Computed values

tetragonal Mn2Co2Ir2AlSi (space group P-4m2) by r2SCAN with spin–orbit coupling => μ_orb of Co (spins ∥ c) 0.016 μ_B, μ_orb of Ir (spins ∥ c) -0.048 μ_B, orbital moment μL of Co with magnetisation parallel to [110] 0.017 μ_B, orbital moment μL of Ir with magnetisation parallel to [110] -0.052 μ_B